{"formula": "HfZrCl4Br4", "sg": "P2", "xc": "r²SCAN", "theoretical band gap [eV]": 3.34}
{"formula": "CaC2-type BaO₂", "xc": "HSE12", "theoretical band gap [eV]": 4.28}
{"formula": "Hf2PtSe4Te2", "sg": "Cm", "xc": "optB88-vdW", "theoretical band gap [eV]": 0.25}
{"formula": "Mn₂AuC(112̄0)", "sg": "R3̄m", "case": "8.6 Å thick film", "xc": "HSE", "theoretical band gap [eV]": 0.00}
{"formula": "YMoO₃(100)", "sg": "Pnma", "case": "8.8 Å thick film", "xc": "HSE", "remark": "not the ground state", "theoretical band gap [eV]": 1.27}
{"formula": "TaNb2O6", "sg": "P42/mnm", "case": "(001) surface, 17.5 Å film", "xc": "HSE", "theoretical band gap [eV]": 0.00}
{"formula": "Ba₂Si(010)", "sg": "Pnma", "case": "13.2 Å thick film", "xc": "HSEsol", "theoretical band gap [eV]": 0.35}
{"formula": "NiTi martensite(001)", "case": "18.6 Å thick film", "experiment": "bulk NiTi (martensite, P21/m): band gap 0 eV (metallic, no gap)", "xc": "HSE", "theoretical band gap [eV]": 0.00}
{"formula": "Hf₂S₃Te", "sg": "C2/m", "case": "nanosheet, 4-layer-thick film", "xc": "HSE06+D3", "theoretical band gap [eV]": 0.48}
{"formula": "W3Mo2S5Se5", "sg": "Cm", "case": "sheet, 2 layers", "xc": "HSE06+D3(BJ)", "theoretical band gap [eV]": 1.72}
{"formula": "Pt₄GaSn(101)", "sg": "P4/mmm", "case": "3.4 Å thick film", "xc": "HSE", "theoretical band gap [eV]": 0.00}
{"formula": "Hf₂MnB₂(101)", "sg": "P4/mbm", "case": "5.8 Å thick film", "xc": "GGA-PBEsol", "theoretical band gap [eV]": 0.00}
{"formula": "RbKMn2Cl6", "sg": "Cmmm", "xc": "PBEsol+DMFT", "theoretical band gap [eV]": 4.48}
{"formula": "AgInSn", "sg": "R3m", "case": "(11-20) surface, 6.7 Å film", "xc": "HSE", "theoretical band gap [eV]": 0.00}
{"formula": "CsReCl₆", "sg": "R3̄", "xc": "r²SCAN", "theoretical band gap [eV]": 0.00}
{"formula": "ZrVAg", "sg": "P4/nmm", "xc": "HSE", "theoretical band gap [eV]": 0.00}
{"formula": "MgHf₂O₅", "sg": "Cmcm", "xc": "HSE", "theoretical band gap [eV]": 6.56}
{"formula": "chalcopyrite InGaSb₂", "experiment": "Ga0.5In0.5Sb (alloy, F-43m): band gap 0.43 eV", "xc": "r²SCAN", "theoretical band gap [eV]": 0.18}
{"formula": "CaZn3Ga", "sg": "I4mm", "xc": "HSE", "theoretical band gap [eV]": 0.00}
{"formula": "Co2PdNi", "sg": "I-4m2", "case": "(100) surface, 7.3 Å film", "xc": "BLYP", "theoretical band gap [eV]": 0.00}
{"formula": "NiSiO₃(001)", "sg": "C2/c", "case": "9.7 Å thick film", "xc": "r²SCAN", "remark": "doubtful: the cells may differ in a second way, such as a distortion that only some of them made, so their differences needn't come from the stated change", "theoretical band gap [eV]": 1.31}
{"formula": "HgZn₂Te₃(010)", "sg": "Imm2", "case": "13.2 Å thick film", "xc": "DFT-LDA", "theoretical band gap [eV]": 1.13}
{"formula": "MgZr₃Pt₂PdAl₂(010)", "sg": "Amm2", "case": "12.4 Å thick film", "xc": "DFT-LDA", "theoretical band gap [eV]": 0.00}
{"formula": "Sr₂TeS", "sg": "P4/mmm", "xc": "GW (G0W0 from PBE)", "theoretical band gap [eV]": 2.99}
{"formula": "TaNiP", "sg": "Pnma", "case": "(100) surface, 12.1 Å film", "xc": "r²SCAN", "theoretical band gap [eV]": 0.00}
{"formula": "MgAg₂GeTe₄(100)", "sg": "I4̄2m", "case": "9.5 Å thick film", "xc": "WC", "theoretical band gap [eV]": 0.45}
{"formula": "Sr2Ni3Pd3Sn", "sg": "P1", "xc": "GGA-PBEsol", "theoretical band gap [eV]": 0.00}
{"formula": "SrMg2PtIn", "sg": "I4mm", "case": "(100) surface, 10.9 Å film", "xc": "DFT-LDA", "theoretical band gap [eV]": 0.00}
{"formula": "Ba2Zn", "case": "(110) film, about 12 Å thick", "xc": "HSE", "theoretical band gap [eV]": 0.00}
{"formula": "Ti₂CrRh", "sg": "P4/mmm", "xc": "r²SCAN", "theoretical band gap [eV]": 0.00}
{"formula": "Ga₄Se₃S", "sg": "Cm", "xc": "rev-vdW-DF2", "theoretical band gap [eV]": 0.84}
{"formula": "Mg₂YNi(110)", "sg": "Cmcm", "case": "11.1 Å thick film", "xc": "HSE", "theoretical band gap [eV]": 0.00}